Compound, Symmetry, Method, Bulk modulus [GPa]
Bi2SSeTe, #160, PET-OMat-S+D3(BJ) (machine-learned potential), 35
Fe2Sr3O5, #71, GGA-PBEsol, 103
Al4Sc2GaInO12, #2, MACE-MPA-0 (machine-learned potential), 142
Ga4PAs2Sb, #111, GGA-PBE, 58
NiCoW2, #47, MACE-MPA-0 (machine-learned potential), 295
LiPbOI, C2/m, MACE-MPA-0 (machine-learned potential), 18
YLa3O4I4, #107, PBE+D3(BJ), 33
SrLa, P-6m2, PET-MAD-S 1.6 (machine-learned potential), 16